Simulation summary

Compound & Symmetry & Case & Method & Remark & Result \\
\hline
monoclinic HfO2 & P21/c & Mg on Hf's site next to Nb on Hf's site, in its lowest form at each charge & DD-r2SCAN & the supercell may bias an open shell's anisotropy; not checked against measurements & ∂E^f/∂ε_biax, (001) plane, tensile ε > 0, q = -2, E_F = VBM -10 meV/%; slope of defect formation energy vs. tensile strain, uniaxial stress along [100], charge -2, Fermi level at the valence band edge -86 meV/% \\
θ-aluminum oxide & C2/m & nitrogen–hafnium defect pair (N_O–Hf_Al), lowest-energy configuration for each charge state & HSE & the supercell may bias an open shell's anisotropy; not checked against measurements & ∂E^f/∂ε_biax, (001) plane, tensile ε > 0, q = -1, E_F = VBM -337 meV/%; slope of defect formation energy vs. tensile strain, uniaxial stress along [100], charge -1, Fermi level at the valence band edge -103 meV/% \\
low quartz (silica) & - & potassium–magnesium defect pair (Kᵢ–Mg_Si), lowest-energy configuration for each charge state & DD-r2SCAN & the supercell may bias an open shell's anisotropy; depends on the cell's size; not checked against measurements & rate of change of formation energy with (001) in-plane biaxial tensile strain at charge 0 -248 meV/%; rate of change of the formation energy with uniaxial-stress tensile strain along [100], q = 0, lowest value over orientations -157 meV/%; strain derivative of the defect formation energy for uniaxial stress along [100] (tensile strain positive), charge state 0, maximum over defect orientations -41 meV/% \\
rutile tin dioxide & P4₂/mnm & zinc–niobium defect pair (Zn_Sn–Nb_Sn), lowest-energy configuration for each charge state & DD-r2SCAN & the supercell may bias an open shell's anisotropy; not checked against measurements & ∂E^f/∂ε_biax, (001) plane, tensile ε > 0, q = +1, E_F = VBM -37 meV/%; rate of change of the formation energy with uniaxial-stress tensile strain along [100], q = +1, Fermi energy at the valence band edge, lowest value over orientations -12 meV/%; maximum strain derivative of the defect formation energy over orientations, uniaxial tension along [100], charge state +1, Fermi level at the VBM -2 meV/% \\